{"formula": "wolframite-type scandium tantalate", "sg": "P2/c", "case": "uniaxial [010] strain of +1.2%", "xc": "SCAN", "remark": "doubtful", "hole eff. mass (directional harmonic avg.) [m_0]": 3.950}
{"formula": "HfZnMn", "sg": "I4mm", "xc": "DFT-PBEsol", "near-Fermi-level density of states (DOS, window half-width ≈ 0.4 eV) [states/eV per atom]": 0.893, "highest zone-center phonon frequency of the computed cell [1/cm]": 211.4, "highest spin magnetic moment among all atomic sites [μ_B]": 2.328}
{"formula": "Sr6SnO8", "sg": "Fm-3m", "xc": "N12", "V/N [A^3/atom]": 17.0}
{"formula": "ScCrFe2C", "sg": "P4/mmm", "xc": "DFT-PBEsol", "remark": "doubtful", "net spin moment [μB/atom]": 0.47}
{"formula": "Ca3BeN2O", "sg": "P4/mmm", "xc": "DFT-r2SCAN", "single-crystal elastic constant C13 [GPa]": 49.17, "single-crystal elastic constant C33 [GPa]": 227.0, "single-crystal elastic constant C44 [GPa]": 28.32, "Poisson's ratio (Hill)": 0.280, "polycrystalline longitudinal sound velocity [km/s]": 7.609, "shear sound speed (polycrystalline) [km/s]": 4.204}
{"formula": "Ti4NbCo5", "sg": "P4/mmm", "case": "-0.8% biaxial strain in the (100) plane", "xc": "SevenNet-0 (machine-learned potential)", "V/N [A^3/atom]": 13.4}
{"formula": "vanadium disulfide (VS2)", "sg": "P42/mnm", "case": "+1.12% [001]/[110] shear strain", "xc": "DFT-r2SCAN", "near-Fermi-level density of states (DOS, window half-width ≈ 0.2 eV) [states/eV per atom]": 0.827, "strain energy [meV per atom]": 0.488, "shear stress τ [GPa]": 0.824}
{"formula": "carbon diselenide (CSe2)", "sg": "P42/mnm", "case": "external pressure of 1 GPa", "xc": "r2SCAN-L", "computed band gap [eV]": 2.14}